* Hf4CaSrSn2O12 [I4/mmm, No. 139]: PBEsol theoretical band gap 2.74 eV
* Pb3ZrHf2O9 [Cm]: HSEsol theoretical band gap 4.04 eV
* LaAl2BO6 [R32]: HSE06@PBE theoretical band gap 4.66 eV
* Mg3ZnO4 [Pm-3m], +1% uniaxial strain along [110]: GW (G0W0 from PBE) theoretical band gap 4.16 eV
* SnCuAg2 [Pmn2_1, No. 31], (001) biaxial strain, ε∥ = -3.6%, ε⊥ = 0: PBEsol theoretical band gap 0.00 eV
* Ti2Ru4NiAl3 [P4mm]: PBEsol theoretical band gap 0.00 eV
* MoCaBa2O6 [I4/m, No. 87]: HSE06@PBE theoretical band gap 4.09 eV
* TaAlBa2O6 [P4/mmm, No. 123]: HSE06@PBE theoretical band gap 2.81 eV